Within SevenNet-0 (machine-learned potential), L12 AlPt3 is found to have a volume per atom of 15.1 A^3/atom.

Within r2SCAN, Pt4Pd2GeSi2 (Immm) is found to have a volume per atom of 15.8 A^3/atom.

BaSrHfZrO6 (Pmmm) (+1.5% shear strain between [001] and [010]) was studied in PBEsol (remark: doubtful: the cells may differ in a second way, such as a distortion that only some of them made, so their differences needn't come from the stated change), where its CBM effective mass equals 0.48 m0.

Within PBEsol, m-HfO2 (biaxial ε_∥ = +2%, (001) plane) is found to have a direction-averaged hole mass m_h (harmonic mean) of 2.268 m0.

In the lab, K3Sb (P63/mmc) shows a band gap of 1.1 eV (α). hexagonal K3Sb was studied in WC, where its computed minimum direct band gap equals 0.434 eV.

CdSnO2 (P4/nmm, No. 129) was studied in rev-vdW-DF2, where its cell length a equals 4.174 Å, its unit-cell edge length c equals 8.217 Å, its volumetric mass density equals 6.103 g/cm³ and its mean nearest-neighbour (NN) spacing equals 2.266 Å.

CaCd2 (I4/mmm, No. 139) was studied in LAK, where its D(E) averaged from about 0.2 eV below to about 0.2 eV above E_F equals 0.429 states/eV per atom.

Within PBE, NaLiVO2 (Pm, No. 6) (remark: doubtful) is found to have a highest spin moment of any atom of 1.783 μ_B.